Calculated properties

HSE06 hybrid DFT gives ZnAg2SiS4 (space group I-4, #82) (using the Ag2ZnGeS4 cell parameters) a calculated lowest direct bandgap of 2.855 eV. As measured, unstrained ZnAg2SiS4 (Pc) has an optical gap of 3.28 eV.

HSE06 hybrid DFT gives LuInRb2S4 (space group P2/m, #10) a calculated lowest direct bandgap of 2.565 eV.